Calculated properties

We ran MACE-MPA-0 (machine-learned potential) on Fe3Ni2 in #69 and found that its K_0 is 189 GPa. In experiments on Fe0.60Ni0.40 (alloy, Fm-3m), the bulk modulus is 129 GPa (paramagnetic-state modulus).

We ran MACE-MPA-0 (machine-learned potential) on Sn2BiTaO6 in #148 and found that its K_0 is 73 GPa.

We ran DFT-PBE on Li2TaSbO6 in #146 and found that its K_0 is 136 GPa.

We ran MACE-MPA-0 (machine-learned potential) on Al3PAs2 in #119 (lattice parameters set to Ga3PAs2 values) and found that its K_0 is 84 GPa.

We ran GFN1-xTB (tight binding) on Ge3C in #160 and found that its K_0 is 93 GPa.

When ScInAlN3 in #156 is calculated with DFT-PBEsol, the K_0 is 213 GPa.

We ran DFT-PBE on C15 ZrZn2 in #227 and found that its K_0 is 104 GPa.

When HfZrTiN3 in #44 is calculated with SevenNet-l3i5 (machine-learned potential), the K_0 is 251 GPa.